Calculated properties

compound; symmetry; theory; result
La2PtGa; P21/m; r2SCAN; elastic constant (C46) 0.6 GPa
monoclinic NiSn2F6; C2/c; r²SCAN+U; "nearest neighbours (Ni–F) 2.00 Å; nearest neighbours (Sn–F) 2.11 Å"